First-principles data

Formula	Symmetry	Case	Theory	Remark	Result
silver tantalum fluoride AgTaF6	P42/mcm	(102) surface plane, F-terminated, with F and F beneath, from the bulk band edges	r²SCAN	-	electron affinity 3.90 eV
barium arsenide BaAs2	Pc	(001) surface plane, Ba-terminated, with BaAs beneath	r2SCAN+rVV10	-	work function 3.08 eV
titanium nickel gallium antimonide Ti2Ni2GaSb	I-42d	N incorporated on the Sb sublattice (N_Sb), in the growth that favours it most	r2SCAN with HSE06 band edges	further charges may be stable	formation energy (E_F = E_g/2) 6.09 eV
elpasolite Cs2NaErCl6	-	Cl interstitial (Cl_i), in the growth that favours it most	r2SCAN+rVV10 with HSE06 band edges	-	E_f(q = +1, E_F = E_VBM) 0.73 eV; E_f(q = 0, E_F = E_VBM) 2.18 eV; E_f(q = -1, E_F = E_VBM) 4.25 eV
BaPdTeO6	P312	Te on Pd's site	r2SCAN with HSE06 band edges	further charges may be stable	ZPL energy for hole capture by the 0 charge state 2.16 eV; lattice reorganization energy λ (h⁺ capture, initial q = 0) 1.07 eV; mean energy of the phonons coupled to hole capture by a centre of charge 0 50 meV; classical hole capture barrier (q = 0) 0.28 eV; peak photon energy emitted if hole capture by the 0 charge state is radiative 1.09 eV; emission FWHM at room temperature for hole capture in charge state 0 0.63 eV
Sb1.75Cr0.25S3	P1	random alloy	r2SCAN+rVV10	The cell didn't keep the structure that is given, since its atoms moved up to 1.2 Å from their sites, so its values are those of a distorted form	average volume per atom 24.5 Å³ per atom
hafnium tin sulfide HfSnS3	Pnma	H interstitial (H_i)	HSE06	-	transition level ε(1+/1-) measured from the VBM 1.34 eV; transition level ε(1+/1-) measured down from the CBM 0.33 eV
Sr2BN2F	Pnma	Li incorporated on the Sr sublattice (Li_Sr), site 4c at 0.18 0.25 0.52, in the growth that favours it most	r2SCAN with HSE06 band edges	further charges may be stable	E_f(q = 0, E_F = E_VBM) 2.81 eV; E_f(q = -1, E_F = E_VBM) 3.74 eV
Ta0.75V1.25O5	C2/c	random alloy	r²SCAN	-	average volume per atom 10.9 Å³ per atom
ilmenite-type MnGeO3 (10-11)	R-3	O-terminated, with Ge beneath	r2SCAN+U	-	surface LUMO depth below the bulk conduction band minimum 0.17 eV; half the trace of the surface stress tensor (tensile positive) 0.5 N/m
Ag2SiSe3	P21/c	Pm incorporated on the Ag sublattice (Pm_Ag), site 4e at 0.27 0.54 0.76	r2SCAN with HSE06 band edges	further charges may be stable	ZPL energy for hole capture by the 0 charge state 1.36 eV; lattice reorganization energy λ (h⁺ capture, initial q = 0) 0.57 eV; mean energy of the phonons coupled to hole capture by a centre of charge 0 20 meV; lower-bound estimate of the Huang–Rhys parameter S for hole trapping in charge state 0 27.9; classical hole capture barrier (q = 0) 0.27 eV; peak photon energy emitted if hole capture by the 0 charge state is radiative 0.79 eV
Ba4SeS3	Cmmm	K on Ba's site, site 4g at 0.24 0 0	r2SCAN+rVV10 with HSE06 band edges	further charges may be stable	zero-phonon energy for electron capture at a centre of charge 0 2.44 eV; relaxation energy for electron capture in charge state 0 0.49 eV; mean phonon energy ħω for electron capture at q = 0 20 meV; Huang–Rhys factor S (lower bound, electron capture, q = 0) 25.0; classical electron capture barrier ΔE_b (initial charge 0) 1.96 eV; emission peak energy for radiative electron capture in charge state 0 1.96 eV
intermetallic VIr3 (111)	Pm-3m	VIr3-terminated, with VIr3 beneath	r²SCAN	-	work function 5.41 eV
hafnium oxide HfO2	-	diffusion of interstitial Mn, polar orthorhombic, net charge 0, unpaired electrons: 1	RPA+ on HSE06's orbitals	If the spin changes on the way, to 3 unpaired electrons, the barrier in r2SCAN could be as low as 1.61 eV; If the spin changes on the way, to 3 unpaired electrons, the barrier in HSE06 could be as low as 1.47 eV; this method missed its lab check	[0 0 1] migration barrier 2.48 eV
ZnGa3ON3	P1	C incorporated on the O sublattice (C_O), site 1a at 0.16 0.83 0.45, in equilibrium with the phases into which the crystal would decompose	r2SCAN with HSE06 band edges	further charges may be stable	E_f(q = +2, E_F = E_VBM) 4.63 eV; E_f(q = -1, E_F = E_VBM) 5.15 eV; E_f(q = -2, E_F = E_VBM) 7.21 eV
CaPdF4	I4/mcm	-	r²SCAN	-	E_f -2.82 eV per atom